Simulation summary

Mn at the Σ7 (111) twist grain boundary in fcc Cu, Cu-site substitution, solute areal density 0.86 nm⁻²; r²SCAN (remark: the solute changed the boundary's structure); shortest Mn-Cu distance: 2.47 Å; Bader charge of the Mn solute: 0.70 e; expansion normal to the boundary, relative to the clean one: 0.01 Å; magnetic moment of the Mn solute: 3.90 μB